Simulation summary

Within HSE06, RaCaScSbO6 (F-43m) (remark: doubtful: the cell and its end members may not have kept one structure) is found to have a mixing enthalpy with respect to Fm-3m Ra2ScSbO6 and Fm-3m Ca2ScSbO6 of 22.64 meV per atom.